{"compound": "freestanding polar orthorhombic (Pmn2_1) HfO2 (011) slab with 5 cation layers", "system": "indices based on a 3.4 × 5.1 × 3.8 Å cell, 1 HF uptake on each face per 43 Å² cell, faces named relative to the as-cut polar direction", "method": "r²SCAN+rVV10", "remark": "not checked against measurements; the film left that phase as it relaxed, and what it became depends on the search", "d̄(F) for F bound to 1 cation at the positive polar face [Å]": 1.97, "mean Bader charge of F bound to 1 cation(s) at the polarization's positive face [e]": -0.74, "mean cation–O bond length for 3-coordinate O on the positively polarized surface [Å]": 2.12, "mean net Bader charge of O coordinated to 3 metal atoms at the positive polar face [e]": -1.32, "mean cation–O bond length for 4-coordinate O on the positively polarized surface [Å]": 2.18, "mean net Bader charge of O coordinated to 4 metal atoms at the positive polar face [e]": -1.35}